{"compound": "Ta3NbP4", "space_group": "Imm2", "method": "PET-OMat-S (machine-learned potential)", "lowest zone-center optical phonon frequency (negative if imaginary) [cm⁻¹]": 135.1}
{"compound": "La2CuZnSi2", "space_group": "P-6m2", "method": "DFT (PBEsol)", "lowest zone-center optical phonon frequency (negative if imaginary) [cm⁻¹]": 91.63}
{"compound": "PdScMg₂", "space_group": "F4̄3m", "method": "PET-OMat-S (machine-learned potential)", "lowest zone-center optical phonon frequency (negative if imaginary) [cm⁻¹]": 94.03}
{"compound": "Cu₂SiSe₃", "space_group": "Cmc2₁", "method": "DFT (PBEsol)", "lowest zone-center optical phonon frequency (negative if imaginary) [cm⁻¹]": 47.54}
{"compound": "ZrSc₂N₃", "space_group": "P3̄m1", "method": "PET-MAD-S 1.6 (machine-learned potential)", "lowest zone-center optical phonon frequency (negative if imaginary) [cm⁻¹]": 164.0}
{"compound": "V2RhPd2", "space_group": "I4/mmm", "method": "DFT (PBEsol)", "lowest zone-center optical phonon frequency (negative if imaginary) [cm⁻¹]": 98.40}
{"compound": "Ni₂Gd₂Mg₃", "space_group": "Cmmm", "method": "DFT (PBEsol)", "lowest zone-center optical phonon frequency (negative if imaginary) [cm⁻¹]": 65.27}
{"compound": "AuBaO₂", "space_group": "R3̄m", "method": "SevenNet-0 (machine-learned potential)", "remark": "doubtful: it relaxed to a cell whose proportions differ from the given one's by over 8%", "lowest zone-center optical phonon frequency (negative if imaginary) [cm⁻¹]": 57.47}
{"compound": "Au₃Y₂Ca", "space_group": "P4/mmm", "method": "PET-OMat-S (machine-learned potential)", "lowest zone-center optical phonon frequency (negative if imaginary) [cm⁻¹]": 39.12}
{"compound": "Pd₄Si", "space_group": "P4/nbm", "method": "DFT (PBEsol)", "lowest zone-center optical phonon frequency (negative if imaginary) [cm⁻¹]": 82.86}
{"compound": "PtCo₂W", "space_group": "I4̄m2", "method": "EAM (force field)", "lowest zone-center optical phonon frequency (negative if imaginary) [cm⁻¹]": 128.3}
{"compound": "AuPtFe₂", "space_group": "P4/mmm", "method": "SevenNet-l3i5 (machine-learned potential)", "lowest zone-center optical phonon frequency (negative if imaginary) [cm⁻¹]": 64.10}